First-principles data

InAlPAs (P3m1, no. 156); DFT-PBE; calculated band gap 0.73 eV
Bi5AsSe3Te3 (P3m1), +3% biaxial strain in the (0001) plane; DFT-HSE06 (remark: doubtful: the k-points may have missed a band edge, or a crossing of bands); calculated band gap 0.29 eV
AuInO2 (R-3m, no. 166), under uniaxial strain of -3% in the [11-20] direction; SCAN; calculated band gap 0.00 eV
yttrium orthotantalate (P-4m2, no. 115); GW (G₀W₀@PBE); calculated band gap 3.64 eV [lab value: YTaO4 (phase not stated): optical gap 5.2 eV (luminescence excitation spectrum)]